First-principles data

Compound & System & Theory & Nearest-neighbour distance d$_{NN}$ of Cd (neighbour: As), charge 0 [Å] & Δr(Cd) from the lattice site, q = 0 [Å] & Nearest-neighbour distance d$_{NN}$ of Cd (neighbour: As), charge -1 [Å] & Δr(Cd) from the lattice site, q = -1 [Å] \\
\hline
zinc blende AlAs & cadmium substitutional on aluminum & r2SCAN meta-GGA & 2.56 & 0.19 & 2.58 & 0.04 \\